Calculations on a (110)-oriented RuPdAs surface (F-43m) (10.1 Å film) with PBEsol yield a work function Φ of 4.74 eV.

Calculations on a freestanding sheet of V2MoSe6 (C2/m) (1 layer) with r2SCAN yield a work function Φ of 5.32 eV.

With WC, we obtain for a (100)-oriented CaAg2Ga2 surface (P4/nmm) (4.3 Å film) a work function Φ of 3.75 eV.

Calculations on a slab cut parallel to the (001) plane of HfNb6Mo2 (about 9 Å thick (on the ordered crystal's own axes), with Ta for the outermost Nb) with r2SCAN yield a work function Φ of 3.73 eV.